## CrMnB₃ [Cmcm]
DFT-r2SCAN results
E_f: -0.40 eV/atom

## In₂TeO₆(011̄1) slab [P321]
DFT-r2SCAN results
remark: may be polar
surface energy per unit area: 1.27 J/m2

## Ba2CoO4 [Pnma], (001) surface
PET-MAD, on structures that it relaxed and DFT didn't results
remark: on (001), next to O
E_ads(dissociated H₂, adjacent fragments, MLIP//MLIP): 0.43 eV

## Ca₃₅WN₁₂Te₁₈ [P1]
r2SCAN+rVV10 results
bulk modulus B: 50 GPa

## MoGe₂ [Pnma]
DFT-r2SCAN results
magnetization M: 0.00 Bohr magnetons per atom

## SrGeO₃ [P1̄]
DFT-r2SCAN results
shear modulus: 34 GPa
Young's modulus (Y): 88 GPa

## PrAl₂Si₂(101̄1) slab [P3̄m1]
DFT-PBEsol results
surface energy per unit area: 0.85 J/m2

## Nowotny phase Nb₅Si₃N(101̄0) slab
DFT-r2SCAN results
surface energy per unit area: 2.44 J/m2